Calculated properties

compound	symmetry	method	remark	energy relative to the composition-weighted average of Hg2ZnTe3 and Hg2ZnS3 in their Imm2 forms [meV atom⁻¹]
Hg2STe2Zn	Cm	DFT (PBEsol)	doubtful: it includes the strain energy of another functional's geometry	17.73